First-principles data

r2SCAN meta-GGA run on Sc6Ga2O (Fm-3m) finished: equilibrium crystal shape (ECS) elongation = 1, flatness of the equilibrium crystal shape = 1, fractional area of the dominant set of symmetry-equivalent faces on the Wulff polyhedron = 42 %, Wulff-averaged surface energy = 1.24 J m-2, energy of formation of a 5 nm nanocrystal = -0.864 eV/atom, equilibrium morphology sphericity = 0.96
HSEsol run on Cs16NaAg7Nd8Br48 (Fm-3m) (remark: 4f moments left out) finished: total magnetic moment per atom = 0.00 Bohr magnetons per atom
an optimally tuned hybrid with spin-orbit coupling run on BaZn2O3 (Immm) finished: calculated bandgap = 3.76 eV
HSE06 hybrid DFT run on Sn₂As₂Te₅ (P-3m1, no. 164) finished: calculated minimum direct band gap = 0.31 eV